According to rev-vdW-DF2, an ordered monolayer of the phosphonic acid C11H25O3P (R-PO(OH)2 → RPO3H* + ½ H2, R = undecyl) on unmodified cobalt (0001) (grafting density 3.81 molecules/nm², 1 per simulation cell) (remark: not checked against measurements; uncertain by about 0.2 μB) has a change in the ferromagnetic slab's spin moment on coating of 0.0 μB per molecule.